First-principles data

compound & case & functional & remark & minimum energy thermochemically required for the reaction at 0 K [eV] \\
\hline
dissociative electron ionisation of isolated SeO$_2$Br$_2$ to SeO$_2$Br⁺ + Br + 2e⁻ (cation rearranged) & - & r²SCAN-D4//ωB97X-D3(BJ) & not checked against measurements & 10.72 \\
the gas-phase dissociative ionization e⁻ + TiF4(C2H4) → TiF4⁺ + C2H4 + 2 e⁻ & - & r²SCAN-D4//ωB97X-D3(BJ) & not checked against measurements & 14.48 \\
gas-phase dissociative ionization e⁻ + BMe(NMe3) → B(NMe3)⁺ + CH3 + 2 e⁻ & - & PBE0-D3(BJ)//ωB97X-D3(BJ) & not checked against measurements & 8.81 \\
the gas-phase dissociative ionization e⁻ + Al(nPr)Cl2 → AlCl2⁺ + nPr + 2 e⁻ & - & B2GP-PLYP-D3(BJ)//ωB97X-D3(BJ) & not checked against measurements & 11.12 \\
gas-phase ion-pair formation e⁻ + PMe → P⁻ + CH3⁺ + e⁻ & - & B2GP-PLYP-D3(BJ)//ωB97X-D3(BJ) & not checked against measurements & 11.77 \\
BiO⁻ formation by electron attachment to gas-phase BiOF with loss of a neutral fluorine atom & - & B2GP-PLYP-D3(BJ)//ωB97X-D3(BJ) & not checked against measurements & 2.73 \\
gas-phase dissociative ionization e⁻ + SbH2(iPr) → SbH2 + iPr⁺ + 2 e⁻ & - & B2GP-PLYP-D3(BJ)//ωB97X-D3(BJ) & not checked against measurements & 9.42 \\
gas-phase dissociative electron attachment e⁻ + ZnEt2(NH3) → ZnEt(NH3)⁻ (as loosely held pieces) + C2H5 & - & PBE0-D3(BJ)//ωB97X-D3(BJ) & not checked against measurements & 2.05 \\
gas-phase dissociative electron attachment e⁻ + Hf(MeCp)(NMe2)2 → Hf(MeCp)(NMe2)⁻ + NMe2 & - & r²SCAN-D4//ωB97X-D3(BJ) & not checked against measurements & 3.54 \\
the gas-phase dissociative electron attachment e⁻ + AsCl2(SMe) → AsCl2 + SMe⁻ & - & r²SCAN-D4//ωB97X-D3(BJ) & not checked against measurements & 0.72 \\
gas-phase dissociative ionization e⁻ + Sc(vinyl)Cl2 → ScCl2⁺ + C2H3 + 2 e⁻ & - & B2GP-PLYP-D3(BJ)//ωB97X-D3(BJ) & not checked against measurements & 10.71 \\
formation of neutral Br and a weakly bound [BBr$_2$(thf)]⁻ fragment cluster by DEA to BBr$_3$(thf) in the gas phase & thf: tetrahydrofuran & ωB97M-V//ωB97X-D3(BJ) & not checked against measurements & 3.10 \\
electron-impact ion-pair formation from gas-phase PtOBr$_2$ giving PtBr$_2$⁺ and O⁻ & - & B2GP-PLYP-D3(BJ)//ωB97X-D3(BJ) & not checked against measurements; a ground state's spin is unsure & 11.14 \\
gas-phase dissociative electron attachment e⁻ + BF3(NCMe) → BF2(NCMe)⁻ + F & NCMe: acetonitrile & ωB97M-V//ωB97X-D3(BJ) & not checked against measurements & 4.79 \\
the gas-phase dissociative ionization e⁻ + TiCp → Ti + Cp⁺ + 2 e⁻ & - & PBE0-D3(BJ)//ωB97X-D3(BJ) & not checked against measurements; a ground state's spin is unsure & 12.03 \\
gas-phase reaction e + W(CO)(NO) → CO⁺ + W(NO) + 2e & - & r²SCAN-D4//ωB97X-D3(BJ) & not checked against measurements; a ground state's spin is unsure & 15.78 \\